Computed values

[r²SCAN+rVV10] Ag₂AuIn₃O₆(3 1 -1) slab in C2/m: surface energy per unit area = 0.96 J/m2
[r²SCAN+U] Cu₂ZrO₄(1 0 0) slab in I4₁/a: surface energy per unit area = 1.69 J/m2
[r²SCAN+D4] Li₂BiSbS₄(1 0 5) slab in Pmn2₁: surface energy per unit area = 0.41 J/m2
[r²SCANh] PtCd15Ge8Si8P32 in P-4: ΔEf = -0.24 eV/atom
[r²SCAN+rVV10] TlO(OH) in Cmc2₁: average volume per atom = 12.2 Å3/atom
[r²SCAN] Sr₁₆Bi₇PdPtSc₇O₄₈ in P1: ΔEf = -2.54 eV/atom
[r²SCAN] NaLi₈Co₁₂Al₁₅ in Cmmm: mass density = 4.02 g cm⁻³, decomposition energy (negative if stable) = 40 meV/atom, E_coh per atom = 3.81 eV/atom, DOS(EF) = 0.33 per eV per atom
[GLLB-SC] Cu₃MoAsSe₃ in R3m: calculated difference between the direct and fundamental band gaps (GLLB-SC) = 0.41 eV
[HSE06] OsGe₂ in Cmce: calculated bandgap = 0.00 eV
[a fit to the RPA's screening (on r²SCAN's bands)] GaGeSe in R-3m: inverse screening length = 1.18 Å⁻¹
[r²SCAN+rVV10] KZr₄Cu₂Si₄P₂Se₂F in I4/mmm: magnetization M = 0.00 μB/atom
[r²SCAN+rVV10] AgIn₃As₂S₂ in P-4m2: magnetization M = 0.00 μB/atom
[r²SCAN] ZnBeSiO₄ in R3c: magnetization M = 0.00 μB/atom
[r²SCAN] LiTa₃Si₆N₁₂ in P6₃/mcm: average volume per atom = 10.7 Å3/atom
[r²SCAN] BaPa₂O₆ in C2/m: ε(0) = 31.2
[r²SCAN] NiPdAl₂ in Fm-3m: magnetization M = 0.00 μB/atom